With r²SCAN, we obtain for a recoiling Ga atom in InGaAs2 (CuAu-ordered zinc blende structure, bonded to 4 As, 144-atom cell at 0 K, kicked about 3° off [111], 5° from pointing at a bonded neighbour, on a line that passes 0.2 Å from the As atom 2.5 Å ahead, one trajectory after a recoil of 13.1 eV) (remark: not checked against measurements) a highest potential energy of any trajectory frame, referenced to the ideal crystal of 10.21 eV.
Calculations on a lattice N atom given an initial recoil energy in disilicon dinitride oxide (sinoite structure, axes c < b < a, bonded to 3 Si, 200-atom cell at 0 K, kicked about 3° off [001], 63° from pointing at a bonded neighbour, on a line that passes 0.2 Å from the N atom 4.8 Å ahead, one trajectory after a recoil of 61.6 eV) with PBEsol on r2SCAN geometries (remark: not checked against measurements) yield a highest potential energy of any trajectory frame, referenced to the ideal crystal of 43.33 eV.